Gd-substituted polar orthorhombic HfO2 with Gd on 6.25% of cation sites and 1.56% of the O sites vacant to compensate it, (001) film, +3% biaxial strain, one Hf30Gd2O63 SQS | DFT-PBEsol (remark: not checked against measurements) | εr^S (static, mean) 27.4 | εzz^S (static, z along the film normal) 28.5 | orientationally averaged ε∞ 5.05 | clamped static relative permittivity along a (long axis) 21.8 | static dielectric constant along b at fixed strain 32.0 | static relative permittivity εr along the polar c-axis at constant strain 28.5
Er-substituted polar orthorhombic ZrO2 with Er on 6.25% of cation sites and 1.56% of the O sites vacant to compensate it, (111) film, 0% biaxial strain, one Zr30Er2O63 SQS | DFT-PBEsol (remark: not checked against measurements) | εr^S (static, mean) 26.5 | εzz^S (static, z along the film normal) 26.2 | orientationally averaged ε∞ 5.42 | clamped static relative permittivity along a (long axis) 22.3 | static dielectric constant along b at fixed strain 28.3 | static relative permittivity εr along the polar c-axis at constant strain 28.9